Computed values

With TASK, we obtain for Bi1 Co2 O6 Sb1 (space group #148) a net magnetic moment of 0.6 μB per atom. Calculations on Al2 Ni1 (space group #12) (under biaxial strain of -0.75% in the (100) plane) with rSCAN yield a density of states within about 0.2 eV of the Fermi level of 0.387 states/eV per atom. Calculations on TaNb3N4 (space group P21/m) (at 3 GPa) with r2SCAN yield a density of states within about 0.4 eV of the Fermi level of 0.311 states/eV per atom. Calculations on C8H6F3NO (space group #2) (pressure: 4.5 GPa) with r2SCAN+D3(BJ) (remark: without LO-TO splitting) yield a highest zone-center phonon frequency of 3458 cm⁻¹.